| Formula | Space group | Method | Enthalpy of formation [eV atom⁻¹] |
|---|---|---|---|
| Y₂Mg₃Au₂ | #12 | r²SCAN | -0.61 |